Simulation summary

compound & space group & case & theory & result \\
\hline
rhombohedral ordered LiHgP$_{0.5}$Sb$_{0.5}$ & R3m & -1.5% uniaxial strain along [1-100] & DFT (r2SCAN) & DOS within ~0.2 eV of E$_F$ 0.064 states/eV per atom; strain energy E$_s$ 0.899 meV per atom; uniaxial stress (tension positive) -0.874 GPa \\
tetragonal KAu$_2$SbSe$_4$ & I-42m & - & DFT (LDA) & DOS within ~0.2 eV of E$_F$ 0.558 states/eV per atom \\
La6As3P & Cm & +1% uniaxial strain along [100] & DFT-PBEsol & DOS within ~0.2 eV of E$_F$ 0.901 states/eV per atom; strain energy E$_s$ 0.452 meV per atom; uniaxial stress (tension positive) 0.400 GPa \\
cubic YScAgIn & F-43m & - & MGGAC & DOS within ~0.2 eV of E$_F$ 0.682 states/eV per atom; average electron speed at the Fermi level 2.819 10⁵ m/s \\